AlTe in R3̄m, No. 166 by r²SCAN+D3(BJ) => min. optical phonon freq. at Γ (imag. as negative) 51.89 cm^-1, κL,c(300 K) 1.499 W/(m K)
BaBi2O4 in C2/m, at 1.5 GPa by MACE-MPA-0+D3(BJ) (machine-learned potential) => min. optical phonon freq. at Γ (imag. as negative) 41.47 cm^-1
F₈MgY₂ in C2/m, No. 12, -1.5% uniaxial strain along [010] by r²SCAN+D3(BJ)-ATM => min. optical phonon freq. at Γ (imag. as negative) 113.1 cm^-1, one-third of the trace of the high-frequency dielectric tensor 2.265, polarization-averaged long-wavelength refractive index 1.505
K₂O₆TaZr in Fm3̄m, No. 225 by SevenNet-l3i5 (machine-learned potential) => min. optical phonon freq. at Γ (imag. as negative) 118.7 cm^-1
CoNiS₂ in R3̄m, No. 166 by HSE06 => min. optical phonon freq. at Γ (imag. as negative) 108.6 cm^-1
Hf2ZrTi3N6 in C2/m, at 12 GPa by r2SCAN => min. optical phonon freq. at Γ (imag. as negative) 100.2 cm^-1
ordered ZrPtGe₀.₅Si₀.₅ in R3m, No. 160 by PBEsol => min. optical phonon freq. at Γ (imag. as negative) 82.50 cm^-1, one-third of the trace of the high-frequency dielectric tensor 16.69, polarization-averaged long-wavelength refractive index 4.086
Co₃RhZn₄ in P4/mmm, No. 123, on the lattice of RhPt3Zn4 by PET-OMat-S (machine-learned potential) => min. optical phonon freq. at Γ (imag. as negative) -35.83 cm^-1
Li₃PTe₄ in P4̄3m, No. 215 by PET-OMAD-S (machine-learned potential) => min. optical phonon freq. at Γ (imag. as negative) 33.93 cm^-1
LiLuNiSn in F4̄3m, No. 216, +1% biaxial strain in the (001) plane by PBEsol => min. optical phonon freq. at Γ (imag. as negative) 142.6 cm^-1
AlVZn₂ in P4/mmm, No. 123, on the lattice of NbZn2Al by r2SCAN => min. optical phonon freq. at Γ (imag. as negative) 141.6 cm^-1
CdCsNaO₂ in C2/m, No. 12 by PBEsol => min. optical phonon freq. at Γ (imag. as negative) 32.14 cm^-1, one-third of the trace of the high-frequency dielectric tensor 4.253, polarization-averaged long-wavelength refractive index 2.062
I₂Rb in I4/mmm, No. 139 by optB88-vdW => min. optical phonon freq. at Γ (imag. as negative) 18.33 cm^-1
Pd3Pt3GeSi2 in P-6 by SevenNet-0 (machine-learned potential) => min. optical phonon freq. at Γ (imag. as negative) 38.75 cm^-1
K2MgH3F in Immm, +1% biaxial strain in the (001) plane by r²SCAN+D3(BJ) => min. optical phonon freq. at Γ (imag. as negative) 114.7 cm^-1, one-third of the trace of the high-frequency dielectric tensor 2.625, polarization-averaged long-wavelength refractive index 1.620
NiTaTi₂ in P4/mmm, No. 123, on the lattice of Ti2MoNi by PET-OMat-S (machine-learned potential) => min. optical phonon freq. at Γ (imag. as negative) 136.6 cm^-1
AlB₂ in P6/mmm, No. 191, -0.5% uniaxial strain along [0001] by HISS => min. optical phonon freq. at Γ (imag. as negative) 320.8 cm^-1
hexagonal diamond Si in P6₃/mmc, No. 194, +0.75% biaxial strain in the (0001) plane by EDIP (force field) => min. optical phonon freq. at Γ (imag. as negative) 186.1 cm^-1
Ca₂Ni₂Zn in Immm, No. 71, +0.8% biaxial strain in the (100) plane by HSEsol => min. optical phonon freq. at Γ (imag. as negative) 99.98 cm^-1
stannite Cu₂GeS₄Zn by LDA => min. optical phonon freq. at Γ (imag. as negative) 82.89 cm^-1
CuO₄P in I4̄, No. 82 by r2SCAN => min. optical phonon freq. at Γ (imag. as negative) 190.6 cm^-1, Tr(κL)/3 at 300 K 12.78 W/(m K), κL perpendicular to c at 300 K 16.51 W/(m K), κL,c(300 K) 5.336 W/(m K), mean phonon thermal conductivity κph at 300 K, excluding phonon-isotope scattering 12.85 W/(m K)
InAl3P2Sb2 in P-4m2 by LDA => min. optical phonon freq. at Γ (imag. as negative) 55.60 cm^-1
Mo₅Nb₂Ta in I4/mmm, No. 139 by PBEsol => min. optical phonon freq. at Γ (imag. as negative) 153.3 cm^-1, basal-plane resistivity due to electron-phonon scattering at 300 K 4.390 μΩ cm, phonon-limited resistivity along the c axis at 300 K 4.417 μΩ cm, electron-phonon coupling parameter 0.254, mean free path of electrons at 300 K 17.80 nm
InGa3AlAs2Sb3 in Cm, at 4.5 GPa by PET-MAD-S 1.6 (machine-learned potential) => min. optical phonon freq. at Γ (imag. as negative) 37.32 cm^-1
MgPd₂Pt in P4/mmm, No. 123, +2% biaxial strain in the (001) plane, other dimensions held by r2SCAN => min. optical phonon freq. at Γ (imag. as negative) 112.3 cm^-1
O₂SrZn in Pnma, No. 62, at 4 GPa by PBEsol => min. optical phonon freq. at Γ (imag. as negative) 38.39 cm^-1
MgAg5 in F-43m by PBEsol => min. optical phonon freq. at Γ (imag. as negative) -40.24 cm^-1
Al₃PdRh₂Zr₃ in P6̄2m, No. 189 by PBEsol => min. optical phonon freq. at Γ (imag. as negative) 113.5 cm^-1
CdZn3Se4 in R3m, -1.2% biaxial strain in the (11-20) plane by PET-OMAD-S (machine-learned potential) => min. optical phonon freq. at Γ (imag. as negative) 32.21 cm^-1
TeO2 in C2/c by BEEF-vdW (remark: doubtful: it relaxed to a cell whose proportions differ from the given one's by over 8%) => min. optical phonon freq. at Γ (imag. as negative) 109.8 cm^-1
CaMg3Zn in I4mm by PBEsol => min. optical phonon freq. at Γ (imag. as negative) 111.5 cm^-1
ordered Mg₀.₇₅Cd₀.₂₅Ge₂ in R3̄m, No. 166 by MACE-MPA-0 (machine-learned potential) => min. optical phonon freq. at Γ (imag. as negative) 38.53 cm^-1